DFT results

Within PBEsol, C14 MgCo2 is found to have a ρ(300 K) of 16 μΩ-cm.